At the r²SCAN level, MnPd$_{8}$ (No. 139) (biaxially strained by -1.5% in the (110) plane) shows a unit-cell edge length a of 8.323 angstrom, a lattice parameter c of 3.838 angstrom, a density of 11.33 g/cm3, a mean nearest-neighbour distance of 2.708 angstrom, a minimum first-shell distance around Pd of 2.698 angstrom and a first-shell Pd bond distance (max.) of 2.806 angstrom. According to HSE06, Gd$_{3}$Co$_{2}$Zn (No. 123) (fixed Lu$_{3}$Co$_{2}$Zn cell) has a DOS near E$_{F}$ (about ±0.2 eV) of 0.509 states/eV per atom, a spin polarization near the Fermi level of 11.14 % and a largest atomic spin magnetic moment of 6.905 Bohr magnetons. At the r²SCAN level, ZrGe (Pnma) (-1.5% biaxial strain in the (001) plane) shows a unit-cell edge length a of 6.994 angstrom, a b-axis lattice constant of 3.855 angstrom, a lattice parameter c of 5.456 angstrom, a density of 7.398 g/cm3, a mean nearest-neighbour distance of 2.678 angstrom and a minimum first-shell distance around Ge of 2.619 angstrom. According to r²SCAN, Mg3Cu4Sn (I4/mmm) has a volume of 15.5 Å³ per atom. According to HSE06, NaSrPbNbO6 (F-43m) has a density of 6.213 g/cm3, a mean nearest-neighbour distance of 2.160 angstrom, a unit-cell edge length a of 8.152 angstrom and a mean Pb-site bond distance (CN = 6) of 2.117 angstrom. According to r²SCAN, Ir$_{2}$Cu$_{3}$Al$_{3}$ (No. 156) ((0001)-plane biaxial strain: +1.5%, cell clamped out of plane) has a DOS near E$_{F}$ (about ±0.2 eV) of 0.291 states/eV per atom. According to r2SCAN+D3(BJ), InSH (No. 6) has a volume of 22.2 Å³ per atom. According to LDA+SOC, Hf (No. 229) (remark: doubtful: the cell is unstable against strain in DFT) has a C11 of 86.54 GPa, a C12 of 121.9 GPa and a C44 of 46.11 GPa. According to HSE06, Mg2NaAlSe4 (I-42m) (on the lattice of Mg2AgAlSe4) has a computed min. direct gap of 3.862 eV. At the HSE06 level, RuFe$_{3}$Ga$_{4}$ (No. 123) (remark: doubtful: it relaxed to a cell whose proportions differ from the given one's by over 8%) shows an E$_{f}$ of -0.13 eV per atom. According to r2SCAN+SOC, Zr$_{2}$SiC (No. 194) has a volume of 16.2 Å³ per atom. According to r²SCAN, Ti$_{3}$Co$_{4}$Rh (No. 166) has a C33 of 331.3 GPa, a C44 of 56.66 GPa, a Poisson's ratio (Hill) of 0.367, a polycrystalline longitudinal sound velocity of 6.041 km s⁻¹, a polycrystalline transverse sound velocity of 2.772 km s⁻¹ and a Debye temperature from elastic constants of 401.1 K. At the r²SCAN level, HgZn$_{5}$S$_{5}$Se (No. 156) shows a volume of 21.0 Å³ per atom. According to HSE06, Cu$_{3}$CS$_{4}$ (No. 121) (uniaxial strain ∥ [001]: +1%, transverse dimensions constant) has a computed energy gap of 0.00 eV. At the HSE06 level, CoSc$_{2}$O (No. 166) shows a lowest zone-centre optic mode frequency (negative when imaginary) of 139.4 1/cm. According to r²SCAN, CsMnOsO$_{6}$ (No. 162) has a DOS near E$_{F}$ (about ±0.4 eV) of 0.371 states/eV per atom, a spin polarization near the Fermi level of 27.71 %, a largest atomic spin magnetic moment of 2.207 Bohr magnetons and an energy per atom referenced to the P312 atomic arrangement of 168.8 meV per atom. At the PBEsol level, ZnAu$_{5}$P (No. 123) (remark: doubtful) shows a DOS near E$_{F}$ (about ±0.2 eV) of 0.373 states/eV per atom. According to MS1, NiCN$_{2}$ (No. 63) has a total magnetic moment per atom of 0.00 μ_B/atom. At the r²SCAN level, LaPtPb$_{2}$Si (No. 107) (uniaxially strained by -1.2% along [110]) shows a unit-cell edge length a of 4.766 angstrom, a lattice parameter c of 10.86 angstrom, a density of 10.46 g/cm3, a mean nearest-neighbour distance of 2.717 angstrom, a minimum first-shell distance around Pb of 2.795 angstrom and a first-shell Pb bond distance (max.) of 2.926 angstrom. According to SevenNet-0 (machine-learned potential), NbW$_{2}$Mo$_{8}$ (No. 12) ((010)-plane biaxial strain: -2.4%, cell clamped out of plane) has a strain energy per atom of 32.33 meV per atom and a mean in-plane stress σ$_{∥}$ (positive = tensile) of -14.07 GPa. At the r²SCAN level, Ge2CuS3 (P-3m1) shows a volume of 17.2 Å³ per atom. At the PET-OMat-S (machine-learned potential) level, chalcopyrite AgAlSe$_{2}$ (uniaxially strained by +1.6% along [110]) shows a strain energy per atom of 0.963 meV per atom and a uniaxial tensile stress (negative in compression) of 0.792 GPa. At the rev-vdW-DF2 level, Ta$_{2}$Sn$_{3}$S$_{3}$Se$_{7}$ (No. 156) shows a volume of 23.6 Å³ per atom. According to r²SCAN, Cd2Hg3S5 (R3m) (+2.4% uniaxial strain along [1-100], other dimensions held) has a strain energy per atom of 3.659 meV per atom and a uniaxial tensile stress (negative in compression) of 2.045 GPa.